Simulation summary

r2SCAN meta-GGA gives Mn4CuAl3 (I4/mmm, #139) a net magnetic moment μ of 1.52 μB per atom.
DFT (PBE) gives BaBiO2I (Cmcm, #63) a mass density of 6.38 g cm⁻³, an energy relative to the most stable decomposition products of -98 meV per atom and a cohesive energy of 4.23 eV per atom.
r2SCAN meta-GGA predicts that Cs2CaVF6 (Fm-3m) has a net magnetic moment μ of 0.00 μB per atom.
r2SCAN meta-GGA gives Hf6C5 (P-3m1, #164) a mass density of 12.57 g cm⁻³, a cohesive energy of 7.91 eV per atom and a N(EF) of 0.33 per eV per atom.
derived from G₀W₀@HSE06 gives TlIO4 (thallium metaperiodate) (I4_1/a, #88) a band gap increase from HSE06 to G0W0 of 1.53 eV.
r2SCAN meta-GGA predicts that BC8 elemental silicon has a mass density of 2.54 g cm⁻³, an energy relative to the most stable decomposition products of 187 meV per atom and a N(EF) of 0.04 per eV per atom. When it is measured, the density is 2.559 g/cm³ (Si-III (gamma), cubic, metastable, after pressure release).
r2SCAN meta-GGA gives Mn2NiH6 (Immm, #71) a heat of formation of 0.00 eV per atom.
r2SCAN meta-GGA gives K3NdIr2O9 (P-3m1, #164) a mass density of 6.34 g cm⁻³ and an energy relative to the most stable decomposition products of 17 meV per atom.